Computed values

AgCaH$_{6}$Rh (space group F-43m) by r2SCAN => unit cell dimension a 7.012 Å
Cd$_{2}$Sr (space group Imma), (110) slab, slab thickness = 4.3 Å by PBEsol => vacuum work function 3.0 eV
Cu3AuLi16 (space group I4/m) by MACE-MPA-0 (machine-learned potential) => Debye temperature from elastic constants 248.3 K
ZrRhGa (space group P-62m), (10-10) surface, 12.5 Å film by HSE06 => calculated energy band gap 0.0 eV
Mg5Rh6Te (space group Cmmm) by PET-OMat-S (machine-learned potential) => bulk modulus B$_{0}$ 122 GPa
Ir$_{5}$MgMo$_{4}$ (space group P4/mmm), neutral iridium vacancy (site 3 of 3), supercell size: 40 atoms by r2SCAN => average outward displacement of the defect's nearest neighbors -0.019 Å, max. displacement of host atoms 0.101 Å
V4GeSiN2 (space group P-6m2) by r²SCAN+D3(BJ) => DOS near E$_{F}$ (about ±0.4 eV) 0.728 states/eV per atom
Cr$_{4}$MoPt (space group F-43m) by AM05 => DOS near E$_{F}$ (about ±0.4 eV) 0.960 states/eV per atom
Ge$_{3}$Te$_{4}$ (space group R-3m), lead-for-germanium substitution (site 1 of 2), 1 in every 12 substituted by HISS => DOS near E$_{F}$ (about ±0.4 eV) 0.441 states/eV per atom
Sc$_{2}$ZnZr (space group P4/mmm), neutral scandium on the zirconium site, pure-element reservoirs, 32-atom supercell by rev-vdW-DF2 (remark: doubtful: it includes the strain energy of another functional's geometry) => E$_{f}$ 0.1 eV
BaCaLa (space group P4/nmm), (100) slab, slab thickness = 9.8 Å by LDA => DOS near E$_{F}$ (about ±0.2 eV) 1.736 states/eV per atom
Nb$_{14}$RhW (space group Cmmm), neutral niobium vacancy (site 4 of 6), supercell size: 32 atoms by r2SCAN => average outward displacement of the defect's nearest neighbors -0.022 Å, max. displacement of host atoms 0.061 Å